Relaxed structures from a DFT study of AlI3 adsorbed on Al/Ni-terminated NiAl(110) precovered with 1.2 iPr-amd per nm²

They can include metastable forms and reference structures, such as a clean host or a free molecule. Learned potentials proposed many of the starting structures, and made any amorphous part.

A slab (Al57C16H34I3N4Ni56), relaxed in rev-vdW-DF2 with the first 56 atoms held:
170
Lattice="14.112 0 0 -4.704 11.6418 0 0 0 27.5" pbc="T T F"
Ni 0 0 6
Ni 7.056 0 6
Al 4.704 0.832 6
Al 11.76 0.832 6
Ni 2.352 1.663 6
Ni 9.408 1.663 6
Al 0 2.495 6
Al 7.056 2.495 6
Ni 4.704 3.326 6
Ni 11.76 3.326 6
Al 2.352 4.158 6
Al 9.408 4.158 6
Ni 0 4.989 6
Ni 7.056 4.989 6
Al -2.352 5.821 6
Al 4.704 5.821 6
Ni 2.352 6.652 6
Ni 9.408 6.652 6
Al 0 7.484 6
Al 7.056 7.484 6
Ni -2.352 8.316 6
Ni 4.704 8.316 6
Al 2.352 9.147 6
Al 9.408 9.147 6
Ni 0 9.979 6
Ni 7.056 9.979 6
Al -2.352 10.81 6
Al 4.704 10.81 6
Ni 3.528 0 8.037
Ni 10.584 0 8.037
Al 1.176 0.832 8.037
Al 8.232 0.832 8.037
Ni 5.88 1.663 8.037
Ni 12.936 1.663 8.037
Al 3.528 2.495 8.037
Al 10.584 2.495 8.037
Ni 1.176 3.326 8.037
Ni 8.232 3.326 8.037
Al -1.176 4.158 8.037
Al 5.88 4.158 8.037
Ni 3.528 4.989 8.037
Ni 10.584 4.989 8.037
Al 1.176 5.821 8.037
Al 8.232 5.821 8.037
Ni -1.176 6.652 8.037
Ni 5.88 6.652 8.037
Al 3.528 7.484 8.037
Al 10.584 7.484 8.037
Ni 1.176 8.316 8.037
Ni 8.232 8.316 8.037
Al -1.176 9.147 8.037
Al 5.88 9.147 8.037
Ni -3.528 9.979 8.037
Ni 3.528 9.979 8.037
Al 1.176 10.81 8.037
Al 8.232 10.81 8.037
Ni 14.094 0.017 10.049
Al 11.755 0.819 10.031
Ni 2.322 1.687 10.035
Ni 9.417 1.672 10.016
Al 7.064 2.508 10.024
Ni 4.67 3.363 10.037
Al 9.413 4.154 10.038
Al 11.749 5.813 10.03
Ni 2.374 6.616 10.05
Ni 9.409 6.667 10
Al 2.36 9.142 10.025
Al 9.415 9.16 10.026
Al -2.36 10.799 10.038
Ni 7.033 0.005 10.054
Al 4.704 0.828 10.051
Al 0.005 2.503 10.07
Ni 11.771 3.301 10.064
Al 2.323 4.149 10.114
Ni 0.005 4.972 10.069
Ni 7.044 5.008 10.066
Al 4.73 5.857 10.143
Al 0.002 7.501 10.058
Al 7.034 7.48 10.12
Ni -2.333 8.313 10.066
Ni 4.738 8.337 10.138
Ni 7.036 9.961 10.106
Al 4.701 10.82 10.075
Ni 0.005 9.979 10.176
Ni 5.933 1.69 11.928
Ni -1.218 6.649 11.941
Ni 1.23 8.351 11.949
Ni 8.312 8.362 11.94
Ni -1.214 11.609 11.926
Ni 10.613 0.041 11.963
Ni 12.912 1.649 11.995
Ni 8.233 3.339 11.963
Ni 3.541 4.972 12.047
Ni 10.575 4.984 11.958
Ni -3.513 9.937 11.968
Ni 3.45 10 11.951
Al 1.202 0.738 12.146
Al 8.26 0.847 12.134
Al 3.555 2.415 12.068
Al 5.879 4.123 12.102
Al -1.244 4.201 12.144
Al 8.312 5.83 12.075
Al 1.11 5.914 12.111
Al 10.562 2.505 12.198
Ni 1.034 3.201 12.201
Al 3.524 7.505 12.155
Al 10.585 7.472 12.167
Al 8.254 10.815 12.188
Ni 5.997 6.638 12.27
Al -1.154 9.138 12.45
Al 5.857 9.191 12.379
Al 1.158 10.824 12.448
H 5.767 1.374 13.936
Al -0.488 2.104 14.122
H 7.04 4.791 14.174
H -1.25 7.161 14.205
I 2.212 4.387 14.292
N 6.443 6.758 14.252
N 5.746 8.969 14.282
H 4.333 10.436 14.261
N 0.54 11.079 14.313
N -0.687 9.121 14.361
C 5.566 0.775 14.865
H 9.046 6.265 14.91
C 6.303 7.903 14.906
H 6.369 11.586 14.895
C 6.97 5.559 14.968
C -0.14 10.159 15.01
H 7.685 0.359 15.064
H 3.461 1.296 15.053
C -1.06 7.862 15.054
C 4.95 9.96 15.054
H 1.012 7.262 15.213
H -3.164 8.393 15.194
H 3.326 8.569 15.404
C 4.42 1.518 15.544
H 4.604 2.598 15.456
H 8.834 4.622 15.529
H 4.981 4.85 15.454
C 8.397 5.634 15.537
C 6.88 0.843 15.636
I 0.568 0.351 15.719
I 12.265 3.648 15.696
C 5.748 11.113 15.672
H 7.165 1.898 15.779
C 0.097 7.218 15.822
C -2.384 7.928 15.819
C 5.947 4.996 15.958
H -0.141 6.161 16.01
C 3.936 9.282 15.984
H 9.764 0.239 16.059
H -2.704 6.905 16.072
H 7.943 8.365 16.166
H 6.298 4.022 16.334
C 6.876 8.11 16.292
H 3.259 10.034 16.412
C -0.339 10.328 16.496
H 6.414 10.82 16.494
H 6.828 0.371 16.629
H 4.317 1.293 16.615
H 8.444 6.011 16.567
H -1.281 10.875 16.665
H 5.776 5.643 16.829
H 0.311 7.682 16.795
H -2.318 8.504 16.753
H 4.394 8.737 16.821
H 6.408 8.948 16.803
H 6.811 7.233 16.937
H -0.427 9.369 17.004
H 0.478 10.89 16.956

A slab (Al57C16H34I3N4Ni56), relaxed in rev-vdW-DF2 with the first 56 atoms held:
170
Lattice="14.112 0 0 -4.704 11.6418 0 0 0 27.5" pbc="T T F"
Ni 0 0 6
Ni 7.056 0 6
Al 4.704 0.832 6
Al 11.76 0.832 6
Ni 2.352 1.663 6
Ni 9.408 1.663 6
Al 0 2.495 6
Al 7.056 2.495 6
Ni 4.704 3.326 6
Ni 11.76 3.326 6
Al 2.352 4.158 6
Al 9.408 4.158 6
Ni 0 4.989 6
Ni 7.056 4.989 6
Al -2.352 5.821 6
Al 4.704 5.821 6
Ni 2.352 6.652 6
Ni 9.408 6.652 6
Al 0 7.484 6
Al 7.056 7.484 6
Ni -2.352 8.316 6
Ni 4.704 8.316 6
Al 2.352 9.147 6
Al 9.408 9.147 6
Ni 0 9.979 6
Ni 7.056 9.979 6
Al -2.352 10.81 6
Al 4.704 10.81 6
Ni 3.528 0 8.037
Ni 10.584 0 8.037
Al 1.176 0.832 8.037
Al 8.232 0.832 8.037
Ni 5.88 1.663 8.037
Ni 12.936 1.663 8.037
Al 3.528 2.495 8.037
Al 10.584 2.495 8.037
Ni 1.176 3.326 8.037
Ni 8.232 3.326 8.037
Al -1.176 4.158 8.037
Al 5.88 4.158 8.037
Ni 3.528 4.989 8.037
Ni 10.584 4.989 8.037
Al 1.176 5.821 8.037
Al 8.232 5.821 8.037
Ni -1.176 6.652 8.037
Ni 5.88 6.652 8.037
Al 3.528 7.484 8.037
Al 10.584 7.484 8.037
Ni 1.176 8.316 8.037
Ni 8.232 8.316 8.037
Al -1.176 9.147 8.037
Al 5.88 9.147 8.037
Ni -3.528 9.979 8.037
Ni 3.528 9.979 8.037
Al 1.176 10.81 8.037
Al 8.232 10.81 8.037
Al 11.761 0.828 10.008
Ni 2.358 1.651 10.002
Ni 4.704 3.341 9.996
Al 2.354 4.161 10.04
Ni -2.356 8.326 10
Ni 4.728 8.269 10.029
Al 2.358 9.141 10.009
Al -2.355 10.801 10.015
Ni 9.406 11.634 10.014
Al 4.719 0.836 10.08
Ni 9.38 1.644 10.094
Al 0.003 2.5 10.057
Al 7.065 2.499 10.061
Ni 11.786 3.35 10.093
Al 9.419 4.14 10.072
Ni 7.052 4.989 10.068
Al -2.344 5.812 10.069
Al 4.698 5.815 10.06
Ni 2.328 6.647 10.077
Ni 9.423 6.64 10.084
Al -0.006 7.482 10.09
Al 7.076 7.5 10.068
Al 9.397 9.13 10.099
Ni 0.01 9.994 10.052
Ni 7.072 9.961 10.068
Al 4.694 10.799 10.067
Ni 0.008 4.99 10.194
Ni 2.343 11.638 10.184
Ni 12.933 1.63 11.937
Ni 1.222 3.311 11.936
Ni 3.448 9.921 11.932
Ni -1.246 11.626 11.926
Ni 5.943 11.626 11.943
Ni 5.921 1.712 11.968
Ni 8.23 3.249 12.033
Ni 3.499 4.985 11.967
Ni 10.661 4.957 12.05
Al 8.22 5.807 12.044
Ni -1.203 6.617 11.986
Ni 5.89 6.656 12.033
Ni 1.224 8.41 11.956
Ni -3.475 10.013 11.954
Al 1.166 0.843 12.135
Al 10.636 2.421 12.099
Al 3.535 2.507 12.107
Al 10.646 7.503 12.127
Al -1.167 9.133 12.15
Al 5.808 9.166 12.11
Al 8.26 10.83 12.143
Al 5.839 4.155 12.152
Al 3.536 7.48 12.168
Ni 8.235 8.297 12.166
Al 8.26 0.756 12.428
Al 1.193 5.861 12.368
Al 1.133 10.856 12.434
Al -1.106 4.107 12.511
H 3.893 0.424 13.937
Al 6.725 7.133 14.1
H 5.419 11.326 14.072
N 0.704 5.916 14.237
H 0.796 7.958 14.189
N 5.86 0.009 14.267
N 8.159 0.174 14.332
I 9.22 4.425 14.279
N -0.438 3.914 14.413
H 12.477 2.261 14.509
C 4.543 0.38 14.848
H 1.004 1.713 14.857
C 0.409 4.787 14.933
H 4.282 9.313 14.95
C 6.997 0.079 14.984
H 5.195 2.468 14.974
C 0.814 7.189 14.995
I 8.689 8.727 15.012
C 4.744 11.43 14.958
C -0.909 2.737 15.194
H 2.99 7.12 15.159
H -1.33 7.484 15.21
H -0.862 10.003 15.176
H 10.166 1.813 15.253
H 3.468 2.205 15.291
H 13.792 0.65 15.369
C 0.13 1.643 15.522
C 4.476 1.787 15.455
C 4.747 10.055 15.618
C -0.823 10.958 15.716
C 10.112 0.865 15.806
C 2.12 7.44 15.751
H 5.789 9.75 15.802
C -0.436 7.412 15.85
H 2.216 8.522 15.928
H -1.863 11.26 15.922
H 11.139 0.536 16.028
H 2.237 4.688 16.004
H 11.616 3.887 16.15
C 1.168 4.536 16.217
I 5.845 6.052 16.254
C 12.43 3.205 16.434
H -0.343 8.337 16.434
C 6.939 0.012 16.491
H 4.652 1.806 16.541
H 0.482 1.683 16.564
H 1.031 3.527 16.601
H -0.607 6.593 16.564
H 4.227 10.021 16.585
H 2.177 6.939 16.727
H -0.318 10.804 16.681
H 9.61 1.062 16.765
H 1.955 10.639 16.812
H 6.176 0.696 16.873
H 7.89 0.275 16.953
H 11.995 2.343 16.956
H 0.889 5.245 17.007
H -1.034 3.728 17.15

A slab (Al57C16H34I3N4Ni56), relaxed in rev-vdW-DF2 with the first 56 atoms held:
170
Lattice="14.112 0 0 -4.704 11.6418 0 0 0 27.5" pbc="T T F"
Ni 0 0 6
Ni 7.056 0 6
Al 4.704 0.832 6
Al 11.76 0.832 6
Ni 2.352 1.663 6
Ni 9.408 1.663 6
Al 0 2.495 6
Al 7.056 2.495 6
Ni 4.704 3.326 6
Ni 11.76 3.326 6
Al 2.352 4.158 6
Al 9.408 4.158 6
Ni 0 4.989 6
Ni 7.056 4.989 6
Al -2.352 5.821 6
Al 4.704 5.821 6
Ni 2.352 6.652 6
Ni 9.408 6.652 6
Al 0 7.484 6
Al 7.056 7.484 6
Ni -2.352 8.316 6
Ni 4.704 8.316 6
Al 2.352 9.147 6
Al 9.408 9.147 6
Ni 0 9.979 6
Ni 7.056 9.979 6
Al -2.352 10.81 6
Al 4.704 10.81 6
Ni 3.528 0 8.037
Ni 10.584 0 8.037
Al 1.176 0.832 8.037
Al 8.232 0.832 8.037
Ni 5.88 1.663 8.037
Ni 12.936 1.663 8.037
Al 3.528 2.495 8.037
Al 10.584 2.495 8.037
Ni 1.176 3.326 8.037
Ni 8.232 3.326 8.037
Al -1.176 4.158 8.037
Al 5.88 4.158 8.037
Ni 3.528 4.989 8.037
Ni 10.584 4.989 8.037
Al 1.176 5.821 8.037
Al 8.232 5.821 8.037
Ni -1.176 6.652 8.037
Ni 5.88 6.652 8.037
Al 3.528 7.484 8.037
Al 10.584 7.484 8.037
Ni 1.176 8.316 8.037
Ni 8.232 8.316 8.037
Al -1.176 9.147 8.037
Al 5.88 9.147 8.037
Ni -3.528 9.979 8.037
Ni 3.528 9.979 8.037
Al 1.176 10.81 8.037
Al 8.232 10.81 8.037
Al 4.698 0.824 10.016
Ni 2.344 1.677 10.025
Ni 9.401 1.653 10.008
Ni -0.001 5.006 10.014
Al 4.703 5.817 10.037
Ni 4.701 8.336 9.993
Al 9.419 9.15 10.023
Ni 7.059 9.985 10.037
Ni 2.357 11.632 10.013
Ni 14.08 0.031 10.052
Al 11.745 0.822 10.055
Al 0.007 2.503 10.053
Al 7.05 2.492 10.063
Ni 4.721 3.335 10.074
Ni 11.767 3.32 10.087
Al 2.351 4.16 10.055
Al 9.421 4.171 10.08
Al 11.731 5.81 10.066
Ni 9.39 6.638 10.112
Ni 2.335 6.658 10.068
Al 0.028 7.511 10.115
Al 7.061 7.484 10.07
Ni -2.325 8.324 10.072
Al 2.322 9.141 10.112
Al -2.362 10.818 10.057
Al 4.708 10.816 10.054
Ni 7.062 4.987 10.184
Ni -0.024 9.958 10.15
Ni 3.533 0.046 11.94
Ni 5.822 1.627 11.934
Ni 8.249 3.303 11.941
Ni -1.197 6.624 11.928
Ni 5.836 6.648 11.933
Ni -3.547 9.985 11.947
Ni 12.927 1.653 12.015
Ni 1.19 3.319 11.99
Ni 3.537 4.998 11.973
Ni 8.27 8.373 11.952
Ni 3.572 10.004 11.971
Ni 5.864 11.62 12.008
Al 10.559 2.45 12.101
Al -1.131 4.152 12.12
Ni 10.58 4.972 12.102
Al 1.167 5.78 12.146
Al 3.58 7.494 12.078
Al 10.591 7.51 12.146
Al 5.889 9.136 12.149
Al 1.176 0.82 12.167
Al 8.211 0.825 12.163
Al 3.505 2.506 12.152
Ni 1.203 8.297 12.225
Al 1.208 10.832 12.156
Al 8.244 10.819 12.182
Al 5.877 4.163 12.386
Al 8.198 5.858 12.411
Al -1.194 9.178 12.398
H 5.749 2.049 13.994
H 8.098 7.917 14.145
H 3.044 7.415 14.172
N 1.111 8.122 14.223
Al 12.724 1.812 14.306
N 6.477 3.938 14.261
N 7.662 5.918 14.301
N -0.925 9.241 14.296
H -1.86 11.059 14.32
I 11.137 4.292 14.67
H 5.738 7.702 14.766
H -3.632 9.437 14.785
C 5.999 2.683 14.885
C 0.029 8.492 14.899
H 3.963 3.437 14.96
C 7.11 4.882 14.958
C 7.835 7.226 14.984
C 2.301 7.629 14.969
H 3.184 9.605 15.119
C -1.662 10.275 15.082
H 8.037 1.96 15.168
H 1.589 5.561 15.158
H 9.959 7.118 15.433
C 6.521 7.776 15.539
H 6.771 0.794 15.591
C 7.047 1.859 15.64
C 4.665 2.884 15.606
C -3.027 9.854 15.604
I 11.201 0.254 15.714
C 2.2 6.291 15.712
H 0.154 11.279 15.734
H 4.213 1.913 15.835
I 0.634 2.394 15.817
H 3.215 5.867 15.792
C 2.934 8.761 15.784
H 6.646 8.838 15.8
C 9.011 7.321 15.953
H -3.559 10.733 16.003
H -0.354 6.873 16.21
C -0.813 10.96 16.153
C -0.243 7.966 16.294
H 9.05 8.345 16.349
H 3.862 8.411 16.258
H 6.159 7.25 16.434
H -2.961 9.104 16.405
H 3.348 0.206 16.506
H 4.755 3.443 16.549
C 7.266 4.755 16.455
H 2.27 9.134 16.576
H 7.144 2.123 16.702
H 8.257 4.323 16.668
H 1.797 6.377 16.729
H -1.182 8.355 16.687
H 8.948 6.636 16.806
H 6.507 4.111 16.898
H 7.217 5.725 16.95
H 0.555 8.168 17.017
H -0.618 10.334 17.034

A slab (Al57C16H34I3N4Ni56), relaxed in rev-vdW-DF2 with the first 56 atoms held:
170
Lattice="14.112 0 0 -4.704 11.6418 0 0 0 27.5" pbc="T T F"
Ni 0 0 6
Ni 7.056 0 6
Al 4.704 0.832 6
Al 11.76 0.832 6
Ni 2.352 1.663 6
Ni 9.408 1.663 6
Al 0 2.495 6
Al 7.056 2.495 6
Ni 4.704 3.326 6
Ni 11.76 3.326 6
Al 2.352 4.158 6
Al 9.408 4.158 6
Ni 0 4.989 6
Ni 7.056 4.989 6
Al -2.352 5.821 6
Al 4.704 5.821 6
Ni 2.352 6.652 6
Ni 9.408 6.652 6
Al 0 7.484 6
Al 7.056 7.484 6
Ni -2.352 8.316 6
Ni 4.704 8.316 6
Al 2.352 9.147 6
Al 9.408 9.147 6
Ni 0 9.979 6
Ni 7.056 9.979 6
Al -2.352 10.81 6
Al 4.704 10.81 6
Ni 3.528 0 8.037
Ni 10.584 0 8.037
Al 1.176 0.832 8.037
Al 8.232 0.832 8.037
Ni 5.88 1.663 8.037
Ni 12.936 1.663 8.037
Al 3.528 2.495 8.037
Al 10.584 2.495 8.037
Ni 1.176 3.326 8.037
Ni 8.232 3.326 8.037
Al -1.176 4.158 8.037
Al 5.88 4.158 8.037
Ni 3.528 4.989 8.037
Ni 10.584 4.989 8.037
Al 1.176 5.821 8.037
Al 8.232 5.821 8.037
Ni -1.176 6.652 8.037
Ni 5.88 6.652 8.037
Al 3.528 7.484 8.037
Al 10.584 7.484 8.037
Ni 1.176 8.316 8.037
Ni 8.232 8.316 8.037
Al -1.176 9.147 8.037
Al 5.88 9.147 8.037
Ni -3.528 9.979 8.037
Ni 3.528 9.979 8.037
Al 1.176 10.81 8.037
Al 8.232 10.81 8.037
Ni 2.334 1.676 10.032
Ni 9.426 1.662 10.032
Al 7.072 2.514 10.012
Ni 4.701 3.347 10
Al 9.426 4.145 10.048
Al -2.351 5.818 10.023
Ni 2.335 6.63 9.961
Al -0.006 7.497 10.045
Ni -2.331 8.324 10.014
Al 2.341 9.16 10.038
Al -2.364 10.807 10.034
Ni 7.035 0.009 10.078
Ni 14.098 0.01 10.064
Al 4.702 0.839 10.061
Al 11.76 0.81 10.058
Al 0.016 2.504 10.085
Ni 11.777 3.289 10.052
Al 2.33 4.145 10.08
Ni -0.004 4.974 10.07
Ni 7.075 5.027 10.083
Al 4.704 5.837 10.066
Ni 9.386 6.647 10.087
Ni 4.725 8.33 10.142
Al 9.404 9.144 10.088
Ni 7.059 9.947 10.102
Al 4.709 10.815 10.062
Al 7.038 7.487 10.152
Ni -0.017 9.993 10.171
Ni 3.46 0.007 11.927
Ni 5.935 1.739 11.914
Ni 10.61 5 11.945
Ni -1.167 6.644 11.946
Ni 1.146 8.366 11.933
Ni 12.938 1.656 12.019
Ni 8.218 3.325 11.955
Ni 3.495 4.991 11.962
Ni -3.458 9.983 11.986
Ni 3.503 9.993 11.965
Ni 5.878 11.632 11.991
Al 8.269 0.854 12.138
Al 3.551 2.498 12.108
Ni 1.169 3.349 12.125
Al -1.225 4.169 12.142
Al 5.843 4.182 12.097
Al 1.162 5.874 12.12
Al 3.359 7.468 12.06
Al 10.679 7.509 12.087
Ni 8.267 8.341 12.09
Al 1.177 0.807 12.162
Al 10.573 2.506 12.223
Al 8.288 5.759 12.189
Ni 5.643 6.71 12.162
Al 8.257 10.805 12.192
Al 5.916 9.207 12.396
Al 1.15 10.876 12.382
Al -1.146 9.168 12.532
N 7.934 6.963 13.659
H 5.859 1.465 13.883
H 3.455 9.648 13.947
C 6.542 6.831 14.029
N 5.768 7.981 14.026
Al 13.212 1.718 14.315
H -0.866 7.147 14.308
N 0.655 11.166 14.288
H 9.803 7.511 14.35
N -0.474 9.155 14.395
H 6.668 4.746 14.533
H 9.752 5.053 14.589
C 5.67 0.874 14.822
I 0.902 3.723 14.848
C 8.907 7.055 14.821
H 3.884 7.323 14.804
C 6.196 5.659 14.93
H 1.435 7.257 14.936
C 3.978 9.482 14.914
H 7.818 0.543 14.976
H 3.556 1.383 15.013
H 5.112 5.494 14.982
C 4.636 8.113 15.02
C 0.037 10.235 15.017
H 4.718 10.287 15.049
C -0.631 7.871 15.122
H 4.686 2.705 15.384
C 9.35 5.704 15.382
C 4.517 1.621 15.495
H 8.034 8.938 15.482
I -4.188 11.482 15.508
C 6.994 0.957 15.578
H -2.707 8.262 15.606
C 0.684 7.384 15.733
H 3.205 9.577 15.691
H 7.235 2.014 15.776
I 11.148 2.16 15.82
H 8.545 5.161 15.894
H 6.59 5.787 15.949
C 8.447 8.013 15.908
H 10.152 5.862 16.117
C -1.827 7.799 16.074
H 0.532 6.411 16.22
H -2.05 6.741 16.277
H 6.984 0.426 16.542
C 5.066 8.005 16.493
H 1.101 8.074 16.48
H 9.303 8.288 16.541
C -0.151 10.428 16.502
H 4.42 1.415 16.57
H 7.698 7.552 16.565
H 5.771 8.81 16.742
H -1.156 10.846 16.677
H 5.5 7.048 16.785
H 0.589 11.11 16.926
H -1.661 8.293 17.041
H -0.095 9.484 17.044
H 4.165 8.148 17.108

A slab (Al57C16H34I3N4Ni56), relaxed in rev-vdW-DF2 with the first 56 atoms held:
170
Lattice="14.112 0 0 -4.704 11.6418 0 0 0 27.5" pbc="T T F"
Ni 0 0 6
Ni 7.056 0 6
Al 4.704 0.832 6
Al 11.76 0.832 6
Ni 2.352 1.663 6
Ni 9.408 1.663 6
Al 0 2.495 6
Al 7.056 2.495 6
Ni 4.704 3.326 6
Ni 11.76 3.326 6
Al 2.352 4.158 6
Al 9.408 4.158 6
Ni 0 4.989 6
Ni 7.056 4.989 6
Al -2.352 5.821 6
Al 4.704 5.821 6
Ni 2.352 6.652 6
Ni 9.408 6.652 6
Al 0 7.484 6
Al 7.056 7.484 6
Ni -2.352 8.316 6
Ni 4.704 8.316 6
Al 2.352 9.147 6
Al 9.408 9.147 6
Ni 0 9.979 6
Ni 7.056 9.979 6
Al -2.352 10.81 6
Al 4.704 10.81 6
Ni 3.528 0 8.037
Ni 10.584 0 8.037
Al 1.176 0.832 8.037
Al 8.232 0.832 8.037
Ni 5.88 1.663 8.037
Ni 12.936 1.663 8.037
Al 3.528 2.495 8.037
Al 10.584 2.495 8.037
Ni 1.176 3.326 8.037
Ni 8.232 3.326 8.037
Al -1.176 4.158 8.037
Al 5.88 4.158 8.037
Ni 3.528 4.989 8.037
Ni 10.584 4.989 8.037
Al 1.176 5.821 8.037
Al 8.232 5.821 8.037
Ni -1.176 6.652 8.037
Ni 5.88 6.652 8.037
Al 3.528 7.484 8.037
Al 10.584 7.484 8.037
Ni 1.176 8.316 8.037
Ni 8.232 8.316 8.037
Al -1.176 9.147 8.037
Al 5.88 9.147 8.037
Ni -3.528 9.979 8.037
Ni 3.528 9.979 8.037
Al 1.176 10.81 8.037
Al 8.232 10.81 8.037
Al 11.763 0.833 10.05
Ni 0.001 4.999 10.008
Ni 7.054 4.998 10.007
Al -2.337 5.829 10.047
Ni 2.36 6.655 10.027
Ni 9.417 6.657 10.029
Ni -2.357 8.312 10.027
Ni 4.695 8.309 10.03
Al 2.339 9.139 10.049
Al 9.397 9.142 10.049
Ni 0.002 9.969 10.01
Ni 7.055 9.968 10.006
Ni 0.025 0.012 10.074
Ni 7.079 0.006 10.075
Al 4.709 0.83 10.057
Al -0.004 2.496 10.056
Al 7.05 2.492 10.053
Ni 4.68 3.313 10.074
Ni 11.737 3.321 10.075
Al 2.356 4.157 10.063
Al 9.41 4.157 10.077
Al 4.715 5.824 10.051
Al 0.002 7.483 10.066
Al 7.056 7.483 10.064
Al -2.353 10.812 10.062
Al 4.7 10.809 10.074
Ni 2.353 1.664 10.19
Ni 9.406 1.662 10.193
Ni 1.154 3.346 11.941
Ni 8.186 3.333 11.948
Ni -3.556 9.962 11.948
Ni -1.152 11.624 11.946
Ni 5.919 11.63 11.943
Ni 5.879 1.662 11.984
Ni 12.931 1.663 11.974
Ni 3.561 5.003 11.954
Ni 10.633 5.034 11.954
Ni -1.173 6.661 11.99
Ni 5.88 6.655 11.986
Ni 1.174 8.308 11.993
Ni 8.231 8.311 11.986
Ni 3.483 9.94 11.958
Al 5.898 4.161 12.144
Al 8.21 10.805 12.136
Al -1.148 4.163 12.152
Al 1.186 5.816 12.159
Al 8.235 5.824 12.152
Al 3.528 7.473 12.189
Al 10.583 7.496 12.189
Al 5.877 9.143 12.157
Al -1.186 9.154 12.156
Al 1.151 10.807 12.154
Al 1.184 0.845 12.427
Al 8.24 0.84 12.419
Al 3.513 2.469 12.448
Al 10.579 2.495 12.402
H 3.989 4.36 14.137
H 10.76 4.523 14.058
H 3.339 10.455 14.065
H -4.208 10.713 14.155
N 8.783 0.699 14.321
N 10.079 2.614 14.303
N 1.532 0.812 14.365
N 3.054 2.563 14.372
C 10.511 3.882 14.943
C 9.479 1.626 14.988
C 2.258 1.717 15.038
C 3.695 3.738 15.017
H 8.479 4.635 15.029
C 3.592 11.09 14.953
C -3.856 11.316 15.024
H 6.238 0.145 15.056
H 5.665 2.816 15.05
H 12.583 3.257 15.143
H 13.047 0.689 15.172
H -1.99 10.23 15.196
H 5.598 10.279 15.189
H 1.787 4.733 15.33
I 0.014 7.609 15.537
C 9.393 4.657 15.644
C 5.012 3.397 15.722
C 11.819 3.792 15.732
H 4.286 9.209 15.731
C 4.628 10.256 15.711
C 2.269 11.271 15.697
C 13.688 0.043 15.793
C 2.775 4.667 15.812
H 3.21 5.679 15.811
H 9.703 5.708 15.757
H -3.421 9.351 15.797
C -2.93 10.338 15.758
H -1.918 4.809 15.931
H 5.537 4.329 15.988
H 1.858 10.285 15.962
H 8.421 10.764 16.021
C 9.657 1.53 16.484
C 2.13 1.819 16.54
H 7.073 0.21 16.626
H 4.87 2.814 16.644
H 9.141 4.284 16.647
H -0.223 0.559 16.743
H 10.586 0.976 16.697
H 11.71 3.279 16.699
H 1.285 2.481 16.789
H -2.695 10.637 16.792
H 4.779 10.572 16.751
H 9.756 2.516 16.939
H 2.636 4.37 16.861
H 1.929 0.847 16.992
H 8.827 1.009 16.967
H 3.032 2.225 17
Al -0.921 8.291 17.738
I -2.855 7.064 18.711
I -0.053 10.274 18.973
